Simulation summary

[ωB97M-V/SMD//B3LYP-D4 with no outer waters] [Pd(NH₂OH)₂(H₂O)₂]²⁺ dissolved in water, square planar, singlet, ligand bound by 2 amine N, protonated at O on N ×2; ligand, in any protonation state: hydroxylamine: lowest Wiberg bond order from Pd to the ligand's amine N = 0.44, highest Wiberg bond order from Pd to the ligand's amine N = 0.48, lowest Pd–OH2 Wiberg bond index = 0.24, greatest Pd–Ow Wiberg index among the water ligands = 0.26